DFT results

compound; system; functional; remark; result
the reaction Ru(dmbd)(CO)3* → Ru(dmbd)(CO)2* + CO* on Ru(0001) precovered with 1.3 dmbd per nm²; 1.59 nm² cell, dmbd: 2,3-dimethylbutadiene; r²SCAN+rVV10//rev-vdW-DF2; the same calculation in rev-vdW-DF2 missed its lab check on clean surfaces' barriers; "energy of the activated complex relative to the reactant in the gas phase -4.11 eV; change in transition-state energy from the clean surface, with both energies relative to the gas 0.11 eV"
the reaction MoCl5* → MoCl4* + Cl* on Mo(110) precovered with 10.7 H per nm²; 1.12 nm² cell; RPBE//rev-vdW-DF2; "the saddle has no imaginary mode on a rigid slab; the layer rearranges into a higher form than its reference, and a lower one may exist"; energy of the activated complex relative to the reactant in the gas phase -2.40 eV
I loss from SiI3N(C(CH3)(NCH(CH3)2))(CH(CH3)2)* to give SiI2N(C(CH3)(NCH(CH3)2))(CH(CH3)2)* + I* on CoSi(100) (Co/Si-terminated); -; optB88-vdW//rev-vdW-DF2; "the same calculation in rev-vdW-DF2 missed its lab check; only an estimate, as no saddle converged"; energy of the activated complex relative to the reactant in the gas phase -2.52 eV
N2H4(ads) → NH2NH(ads) + H(ads) on Rh(111) at a CH2CHCH2 precoverage of 2.0 nm⁻²; simulation cell of 1.01 nm² in the surface plane; RPBE//rev-vdW-DF2; any barrier to entering the layer is left out; energy of the activated complex relative to the reactant in the gas phase 0.55 eV
the reaction Mo(N(CH3)2)4* → Mo(CH3NCH2)(N(CH3)2)3* + H* on Si-terminated tetragonal MoSi2(112) precovered with 15.7 Si per nm²; 1.65 nm² cell; rev-vdW-DF2; "this method missed its lab check on clean surfaces' barriers; the barrier may be too high, as the path starts above the reactants' lowest state; the layer rearranges into a lower form than its reference; the search may have missed a lower arrangement of the layer; the layer is metastable"; energy of the activated complex relative to the reactant in the gas phase -1.58 eV
the reaction Cu(acac)2* → Cu(acac)* + acac* on Al-terminated θ-CuAl2(001) precovered with 2.7 CH3CH(CH2)CH3 per nm²; 1.83 nm² cell, acac: acetylacetonate; r²SCAN+rVV10//rev-vdW-DF2; "the same calculation in rev-vdW-DF2 missed its lab check on clean surfaces' barriers; the surface itself rearranges; the layer rearranges into a higher form than its reference, and a lower one may exist; the search may have missed a lower arrangement of the layer"; energy of the activated complex relative to the reactant in the gas phase -4.14 eV
reaction Ir(EtCp)(chd)* → Ir(cyclo[C(CHCH3)CHCHCHCH])(chd)* + H* on Ir(111); chd: 1,3-cyclohexadiene; RPBE//rev-vdW-DF2; -; energy of the activated complex relative to the reactant in the gas phase 1.32 eV
elementary step AlH(CH3)Cl* → AlHCl* + CH3* on IrAl(110) with mixed Al/Ir termination; -; RPBE//rev-vdW-DF2; -; energy of the activated complex relative to the reactant in the gas phase -1.41 eV
the reaction SiCl3OC(CH3)(CHC(CH3)(O))* → SiCl2OC(CH3)(CHC(CH3)(O))* + Cl* on Si-terminated PtSi(011) (axes b < a < c); -; r²SCAN+rVV10//rev-vdW-DF2; the same calculation in rev-vdW-DF2 missed its lab check; energy of the activated complex relative to the reactant in the gas phase -2.00 eV
reaction TiCpCl3* → Ti(cyclo[CCHCHCHCH])Cl3* + H* on Si-terminated C54-TiSi2(111) precovered with 7.3 CH3 per nm²; simulation cell of 1.36 nm² in the surface plane; rev-vdW-DF2; "this method missed its lab check on clean surfaces' barriers; the surface itself rearranges; counts from the reactant's rearranged layer; the top may be too high, as its layer is in a higher form than the reactant's; may include a further rebuilding of the surface"; "energy of the activated complex relative to the reactant in the gas phase 1.63 eV; change in transition-state energy from the clean surface, with both energies relative to the gas 1.27 eV"
the reaction SiCl4* → SiCl3* + Cl* on Cu(111); -; RPBE//rev-vdW-DF2; -; energy of the activated complex relative to the reactant in the gas phase 1.63 eV
loss of one Br atom from adsorbed SiHBr3 to the surface, forming SiHBr2* and Br*, on Si-terminated WSi2(112) in the tetragonal phase; -; RPBE//rev-vdW-DF2; -; energy of the activated complex relative to the reactant in the gas phase 0.77 eV
the reaction SiHBr3* → SiBr3* + H* on Si-terminated Mo3Si(110); -; RPBE//rev-vdW-DF2; "the barrier may be too low, as DFT didn't follow the whole path; it probably has a faster way to split"; energy of the activated complex relative to the reactant in the gas phase 0.79 eV
the reaction SiCl2I2* → SiClI2* + Cl* on Si-terminated TaSi2(10-12); -; RPBE//rev-vdW-DF2; -; energy of the activated complex relative to the reactant in the gas phase 0.91 eV
decomposition AlH2Br* → AlH2* + Br* over Al-terminated γ-TiAl(110); -; RPBE//rev-vdW-DF2; -; energy of the activated complex relative to the reactant in the gas phase -1.16 eV
reaction Ni(iPr-amd)2* → Ni(CH3CH(CH3)NC(CH3)NC(CH3)CH3)(iPr-amd)* + H* on Al/Ni-terminated NiAl(110) precovered with 12.2 Al per nm²; 1.64 nm² cell, iPr-amd: N,N'-diisopropylacetamidinate; RPBE//rev-vdW-DF2; the surface itself rearranges; energy of the activated complex relative to the reactant in the gas phase 0.23 eV
reaction SiH3N(CH3)2(a) → SiH2N(CH3)2(a) + H(a) on IrSi(011), Si termination, b < a < c axis convention; -; RPBE//rev-vdW-DF2; "it probably has a faster way to split; the saddle is mainly another motion than the bond's breaking"; energy of the activated complex relative to the reactant in the gas phase -0.22 eV
the reaction HCl* → Cl* + H* on Si-terminated CoSi2(111) precovered with 2.0 Co(Cp) per nm²; 1.49 nm² cell; rev-vdW-DF2; "this method missed its lab check on clean surfaces' barriers; the barrier may be too low, as DFT didn't follow the whole path; any barrier to entering the layer is left out"; energy of the activated complex relative to the reactant in the gas phase -0.57 eV
surface decomposition of PF3* to PF2* + F* on the Al termination of RuAl(100); -; RPBE//rev-vdW-DF2; the saddle has no imaginary mode on a rigid slab; energy of the activated complex relative to the reactant in the gas phase -1.27 eV
the reaction tmeda* → CH3N(CH3)CH2CHN(CH3)CH3* + H* on Ni(111); tmeda: tetramethylethylenediamine; RPBE//rev-vdW-DF2; -; energy of the activated complex relative to the reactant in the gas phase 0.98 eV
Al(CH3CH(CH2)CH3)2Cl* → Al(CH3CH(CH2)CH3)2* + Cl* on the Al-terminated Al3Ta(110) surface; -; optB88-vdW//rev-vdW-DF2; the same calculation in rev-vdW-DF2 missed its lab check; energy of the activated complex relative to the reactant in the gas phase -1.41 eV
SiCl3OC(CH3)(CHC(CH3)(O))* → SiCl2OC(CH3)(CHC(CH3)(O))* + Cl* on Ni/Si-terminated NiSi(111); -; RPBE//rev-vdW-DF2; the saddle is mainly another motion than the bond's breaking; energy of the activated complex relative to the reactant in the gas phase 0.72 eV
the reaction CH3CH2CH3* → CH3CH2CH2* + H* on Al-terminated Al3Ti(110); -; RPBE//rev-vdW-DF2; -; energy of the activated complex relative to the reactant in the gas phase 2.01 eV
loss of one F atom from adsorbed AlF2I to the Al/Co-terminated CoAl(110) surface, leaving AlFI* and F*; -; RPBE//rev-vdW-DF2; -; energy of the activated complex relative to the reactant in the gas phase -0.47 eV